DFT results

monoclinic Cd2Cl6Mg3Zn (C2/m, No. 12) by DFT-HSE06 (remark: doubtful: the cell and its end members may not have kept one structure) → energy of mixing from MgCdCl2 and MgZnCl2 in the R-3m structure -0.381 meV/atom